Computed values

Task: estimate the DFT-HSE06 result for Hf5Rb4O12 (P-3m1).
Answer: calculated band gap 5.22 eV

Task: estimate the DFT-r2SCAN result for V3TaC (Pnma).
Answer: calculated band gap 0.00 eV

Q: What does DFT-r2SCAN give for Ru2MgSi (Cmcm)?
A: The calculated band gap is 0.00 eV.

Q: What does DFT-HSE06 give for Cu2Mn2Ca3Sb4 (P-3m1)?
A: The calculated band gap is 0.40 eV.

Task: estimate the DFT-r2SCAN result for BaSrRh2N2 (P-4m2).
Answer: calculated band gap 0.00 eV

Q: What does DFT-r2SCAN give for ZrAmO3 (Pnma)?
A: The calculated band gap is 0.54 eV.

Task: estimate the r²SCAN+rVV10 result for VCe2K3S6 (C2/m).
Answer: calculated band gap 0.00 eV

Task: estimate the DFT-HSE06 result for ZnRuNi2 (P4/mmm).
Answer: calculated band gap 0.00 eV

Q: What does DFT-r2SCAN give for InAu5Sc4 (P4/mmm)?
A: The calculated band gap is 0.00 eV.

Q: What does r²SCAN+rVV10 give for C4H10Cu2I2N2 (C2/c)?
A: The calculated band gap is 2.52 eV.

Task: estimate the DFT-r2SCAN result for AgGeO5As (C2/c).
Answer: calculated band gap 1.08 eV

Task: estimate the DFT-r2SCAN result for NdCo2B2 (I4/mmm) (remark: 4f levels left out).
Answer: calculated band gap 0.00 eV

Q: What does DFT-HSE06 give for CsAc2IO8 (P2/m)?
A: The calculated band gap is 3.62 eV.

Task: estimate the DFT-r2SCAN result for Al2S3 (C2/m).
Answer: calculated band gap 2.13 eV
In the lab, Al2S3 (wurtzite) shows a band gap of 4.1 eV (298 K).

Task: estimate the DFT-r2SCAN result for Sc2Zn5Al (Amm2).
Answer: calculated band gap 0.00 eV

Q: What does DFT-HSE06 give for Sm2(C4O4)3·4H2O (P2_1/c) (remark: 4f levels left out)?
A: The calculated band gap is 4.02 eV.